DFT results

At the r²SCAN+rVV10 level, Na2Ca2US6 [C2/m] shows a U 6d orbital occupancy per atom of 2.9, a U 5f orbital occupancy per atom of 2.8, a U 5f-band center vs. VBM (occupied states) of -0.96 eV, a S 3p orbital occupancy per atom of 4.8 and a S 3p-band center vs. VBM (occupied states) of -1.38 eV.

According to DFT (r2SCAN), CuMnScSe₃ [P2₁/m, monoclinic] (remark: elastically unstable) has a second-order elastic constant C46 of 8.8 GPa.